{"compound": "CsCu4P3", "space_group": "R-3m", "method": "HSE03", "density of states within about 0.2 eV of the Fermi level [states/eV per atom]": 0.407}